DFT results

* TcInI₆ [C2/m]: r²SCAN+rVV10 shifted to the HSE06 gap long-wavelength refractive index 2.49, ion-clamped dielectric constant 6.22, RI at 589 nm 2.67, zero-frequency electronic birefringence Δn(0) 0.441, birefringence at 589 nm 0.088, direct optical absorption onset E_onset at 1 μm⁻¹ 1.64 eV
* MoCs₂Cl₆ [Fm-3m]: r²SCAN+U+rVV10 shifted to the HSE06 gap long-wavelength refractive index 1.92, ion-clamped dielectric constant 3.68, RI at 589 nm 1.96, direct optical absorption onset E_onset at 1 μm⁻¹ 1.68 eV, calculated blueshift of the absorption onset from the bandgap 0.22 eV, direct optical absorption onset E_onset at 10 μm⁻¹ 3.00 eV
* TiGdNaO₄ [Pbcm]: r²SCAN shifted to the HSE06 gap long-wavelength refractive index 2.00, ion-clamped dielectric constant 3.99, RI at 589 nm 2.04, zero-frequency electronic birefringence Δn(0) 0.073, birefringence at 589 nm 0.071, Abbe value 32
* FrNaS [P4/nmm]: r²SCAN+rVV10 shifted to the HSE06 gap long-wavelength refractive index 1.99, ion-clamped dielectric constant 3.98, RI at 589 nm 2.08, zero-frequency electronic birefringence Δn(0) 0.009, birefringence at 589 nm 0.007, Abbe value 14
* Cd₂PAt [I-42d]: r²SCAN+rVV10 shifted to the HSE06 gap long-wavelength refractive index 2.63, ion-clamped dielectric constant 6.92, RI at 589 nm 2.93, zero-frequency electronic birefringence Δn(0) 0.034, birefringence at 589 nm 0.041, direct optical absorption onset E_onset at 1 μm⁻¹ 1.54 eV
* C2H5FeN2O2S [P21/c]: r²SCAN+rVV10 shifted to the HSE06 gap long-wavelength refractive index 2.09, ion-clamped dielectric constant 4.35, RI at 589 nm 2.21, zero-frequency electronic birefringence Δn(0) 0.518, birefringence at 589 nm 0.613, Abbe value 10
* Lu(SH)S [Cmc21]: r²SCAN+rVV10 shifted to the HSE06 gap long-wavelength refractive index 2.15, ion-clamped dielectric constant 4.62, RI at 589 nm 2.24, zero-frequency electronic birefringence Δn(0) 0.149, birefringence at 589 nm 0.192, Abbe value 17
* WKF₅ [C2/c]: r²SCAN+U shifted to the HSE06 gap long-wavelength refractive index 1.46, ion-clamped dielectric constant 2.13, RI at 589 nm 1.48, zero-frequency electronic birefringence Δn(0) 0.047, birefringence at 589 nm 0.047, direct optical absorption onset E_onset at 1 μm⁻¹ 4.23 eV
* PdKPS₄ [P4₂/mnm]: r²SCAN+rVV10 shifted to the HSE06 gap long-wavelength refractive index 2.10, ion-clamped dielectric constant 4.41, RI at 589 nm 2.21, zero-frequency electronic birefringence Δn(0) 0.204, birefringence at 589 nm 0.261, direct optical absorption onset E_onset at 1 μm⁻¹ 3.08 eV
* Hg2BrCl [I4mm]: r²SCAN+rVV10 shifted to the HSE06 gap long-wavelength refractive index 2.31, ion-clamped dielectric constant 5.35, RI at 589 nm 2.46, zero-frequency electronic birefringence Δn(0) 0.578, birefringence at 589 nm 0.730, Abbe value 12
* AuGeP₂O₈ [C2/m]: r²SCAN shifted to the HSE06 gap long-wavelength refractive index 1.87, ion-clamped dielectric constant 3.48, RI at 589 nm 2.15, zero-frequency electronic birefringence Δn(0) 0.124, birefringence at 589 nm 0.387, direct optical absorption onset E_onset at 1 μm⁻¹ 2.24 eV
* UP₂O₈Cl [C2/m]: r²SCAN shifted to the HSE06 gap long-wavelength refractive index 1.77, ion-clamped dielectric constant 3.14, RI at 589 nm 1.83, zero-frequency electronic birefringence Δn(0) 0.261, birefringence at 589 nm 0.294, Abbe value 18
* CdSrK₂F₆ [P2₁/c]: r²SCAN shifted to the HSE06 gap long-wavelength refractive index 1.44, ion-clamped dielectric constant 2.06, RI at 589 nm 1.44, zero-frequency electronic birefringence Δn(0) 0.002, birefringence at 589 nm 0.003, Abbe value 89
* ordered BiTe₀.₅S₂.₅ [Cmcm]: r²SCAN shifted to the HSE06 gap + SOC long-wavelength refractive index 3.92, ion-clamped dielectric constant 15.3, RI at 589 nm 3.48, zero-frequency electronic birefringence Δn(0) 2.114, birefringence at 589 nm 0.487, direct optical absorption onset E_onset at 1 μm⁻¹ 0.78 eV
* K5TlBr6 [C2/m]: r²SCAN+rVV10 shifted to the HSE06 gap long-wavelength refractive index 1.71, ion-clamped dielectric constant 2.93, RI at 589 nm 1.75, zero-frequency electronic birefringence Δn(0) 0.000, birefringence at 589 nm 0.001, Abbe value 28
* ZrSr₃Si₂O₉ [P2₁/c]: r²SCAN shifted to the HSE06 gap long-wavelength refractive index 1.73, ion-clamped dielectric constant 2.99, RI at 589 nm 1.75, zero-frequency electronic birefringence Δn(0) 0.022, birefringence at 589 nm 0.024, Abbe value 54